Formula  Symmetry  Functional  Remark  Pugh's ratio B/G  Longitudinal acoustic velocity [km/s]  Shear sound velocity [km/s]  v_m [km/s]  Debye temperature θ_D [K]  Minimum phonon thermal conductivity [W/m·K]
Rb2ZnF6  Fm-3m  r2SCAN  -  2.18  2.96  1.58  1.77  205  0.52
Cu3Al  Pmmm  r2SCAN  metallic, and in good metals electrons carry most of the heat  3.59  5.25  2.37  2.67  346  1.1